Computed values

- hexagonal Cs$_2$Mo$_3$As$_3$ in P-6m2, species: O2: r²SCAN+rVV10 energy released on O$_2$ uptake 7.32 eV per molecule, gravimetric O$_2$ uptake in the first step 5.2 %
- tetragonal Mg$_2$Rh$_3$Al$_2$ in I4/mmm, species: O2: r²SCAN energy released on O$_2$ uptake 11.74 eV per molecule, gravimetric O$_2$ uptake in the first step 2.6 %
- hexagonal yttrium dialuminide (YAl$_2$) in P6$_3$/mmc, species: O2: r²SCAN energy released on O$_2$ uptake 11.08 eV per molecule, gravimetric O$_2$ uptake in the first step 33.6 %